Computed values

With optB88-vdW//rev-vdW-DF2, we obtain for N2O on Rh(111) + 2.5 Me-amd/nm² precoverage (1.57 nm² cell, Me-amd: N,N'-dimethylacetamidinate) (remark: the same calculation in rev-vdW-DF2 missed its lab check on clean surfaces; the clean surface's cell may differ in width) a shift in adsorption energy vs. the clean surface (positive if weaker) of -0.42 eV.